First-principles data

1. BaCu2F8 [C2], n-type conduction: HSE06 + SOC (remark: The electrons are so heavy that they may hop rather than move in bands, which the calculation assumes) absolute Seebeck coefficient S(T = 300 K) at doping level N = 1e+18 cm⁻³ -808 μV K⁻¹, absolute Seebeck coefficient S(T = 300 K) at doping level N = 1e+19 cm⁻³ -610 μV K⁻¹, absolute Seebeck coefficient S(T = 300 K) at doping level N = 1e+20 cm⁻³ -411 μV K⁻¹, absolute Seebeck coefficient S(T = 300 K) at doping level N = 1e+21 cm⁻³ -211 μV K⁻¹
2. tungsten(VI) oxide [Pnma], holes: HSE06 + SOC absolute Seebeck coefficient S(T = 300 K) at doping level N = 1e+18 cm⁻³ 767 μV K⁻¹, absolute Seebeck coefficient S(T = 300 K) at doping level N = 1e+19 cm⁻³ 569 μV K⁻¹, absolute Seebeck coefficient S(T = 300 K) at doping level N = 1e+20 cm⁻³ 373 μV K⁻¹, absolute Seebeck coefficient S(T = 300 K) at doping level N = 1e+21 cm⁻³ 192 μV K⁻¹
3. LaO6PdSb [P-31c], n-type conduction: HSE06 + SOC absolute Seebeck coefficient S(T = 300 K) at doping level N = 1e+18 cm⁻³ -721 μV K⁻¹, absolute Seebeck coefficient S(T = 300 K) at doping level N = 1e+19 cm⁻³ -523 μV K⁻¹, absolute Seebeck coefficient S(T = 300 K) at doping level N = 1e+20 cm⁻³ -325 μV K⁻¹, absolute Seebeck coefficient S(T = 300 K) at doping level N = 1e+21 cm⁻³ -133 μV K⁻¹
4. rubidium hexafluoronickelate(IV) [Fm-3m], n-type conduction: HSE06 + SOC absolute Seebeck coefficient S(T = 300 K) at doping level N = 1e+18 cm⁻³ -728 μV K⁻¹, absolute Seebeck coefficient S(T = 300 K) at doping level N = 1e+19 cm⁻³ -529 μV K⁻¹, absolute Seebeck coefficient S(T = 300 K) at doping level N = 1e+20 cm⁻³ -333 μV K⁻¹, absolute Seebeck coefficient S(T = 300 K) at doping level N = 1e+21 cm⁻³ -150 μV K⁻¹